Calculated properties

At the HSE06+BSE level, the magnesium cadmium zinc sulfide MgCdZn₂S₄ (#111) (+1% biaxial strain in the (001) plane) shows a refractive index n at 589 nm with electron-hole interaction of 2.575.
According to HSE06+BSE, ordered In₀.₂₅Al₀.₇₅N (#6) (+1% biaxial strain in the (010) plane) has a refractive index n at 589 nm with electron-hole interaction of 2.352.
At the HSE06+BSE level, the barium lanthanum tin oxide BaLa₂SnO₆ (#146) (+3% uniaxial strain along [0001], other dimensions held) shows a refractive index n at 589 nm with electron-hole interaction of 2.069.
According to G0W0+BSE, NaHS (I4/m) (+2.4% biaxial strain in the (001) plane) has a refractive index n at 589 nm with electron-hole interaction of 1.935.
According to HSE06+BSE, In2GaAlO6 (P-6m2) (at 5 GPa) has a refractive index n at 589 nm with electron-hole interaction of 1.962.
According to HSE06+BSE, Al₃P₂As (#156) (at 1 GPa) has a refractive index n at 589 nm with electron-hole interaction of 3.164.
At the HSE06+BSE level, Mg2GeSiN4 (I-4) shows a refractive index n at 589 nm with electron-hole interaction of 2.243.
According to HSE06+BSE, InGaAl2O6 (R-3) (+0.5% uniaxial strain along [0001]) has a refractive index n at 589 nm with electron-hole interaction of 1.954.
At the HSE06+BSE level, Ba₂ZrGeO₆ (#225) shows a refractive index n at 589 nm with electron-hole interaction of 2.200.
At the HSE06+BSE level, AlB3N4 (P-43m) (-1% uniaxial strain along [110]) shows a refractive index n at 589 nm with electron-hole interaction of 2.195.
At the G0W0+BSE level, TeSeO₆ (#148) (+1.2% uniaxial strain along [0001]) shows a refractive index n at 589 nm with electron-hole interaction of 2.351.
According to HSE06+BSE, the calcium lutetium tin oxide CaLu₂SnO₆ (#146) has a refractive index n at 589 nm with electron-hole interaction of 2.041.
At the HSE06+BSE level, rhombohedral LaAlO₃ (#167) shows a refractive index n at 589 nm with electron-hole interaction of 2.158. Measurements on it find a refractive index of 2 (single crystal, at 611 nm).
According to HSE06+BSE, Mg2SSe (P-4m2) has a refractive index n at 589 nm with electron-hole interaction of 2.330.
At the HSE06+BSE level, pyrite-type SiN₂ (+1.2% biaxial strain in the (001) plane) shows a refractive index n at 589 nm with electron-hole interaction of 2.361.
According to HSE06+BSE, AlBN₂ (#156) (+1% biaxial strain in the (0001) plane, other dimensions held) has a refractive index n at 589 nm with electron-hole interaction of 2.277.